DFT results

formula & case & functional & remark & log10 of the uptake rate on Cu(111) over that on HfO2 (150 °C) & log10 of the uptake rate on Cu(111) over that on HfO2 (250 °C) \\
\hline
bare Cu(111) vs. a-HfO$_2$ (6.7 OH/nm²) & initial uptake of (cyclopentadienyl)tris(dimethylamido)hafnium after the inhibitor methanesulfonic acid (100 Pa; a layer with a one-molecule gap in each cell wherever it stays), precursor partial pressure 10 Pa & transition-state theory on optB88-vdW//r2SCAN+rVV10 (no better than guessing on published processes) & r2SCAN+rVV10 missed its lab check on sticking probabilities; first steps on ideal surfaces, not a film's selectivity; one patch of a glass that a learned potential made; this approach missed its lab check on selectivity; uptake on Cu(111) is rough; uptake on HfO2 may be too low & 15.8 & 13.7 \\